We ran r2SCAN on the Cl_S–H_i pair in zincblende zinc sulphide (space group F-43m) (charge 0, C2v symmetry, atom: the defect's Cl, with 4 Zn and 1 H as neighbours) and found that its highest single-atom vibrational wavenumber with all other atoms frozen is 240 cm⁻¹, its middle principal Einstein frequency of the atom with the rest of the lattice held fixed is 214 cm⁻¹ and its ν̃_E (softest axis, all other atoms fixed) is 110 cm⁻¹.